Calculations on Zn₂TiGeN₄ (I-4) with HSE06, on the structure from r2SCAN yield an ion-clamped dielectric constant from the HSE06 hybrid functional of 5.97.